First-principles data

Within a calculation of Eu²⁺'s light (r2SCAN+U ΔSCF and a learned potential's force constants), paraelectric BaAl<sub>2</sub>O<sub>4</sub> is found to have a Eu²⁺ emission bandwidth at 300 K of 351 meV.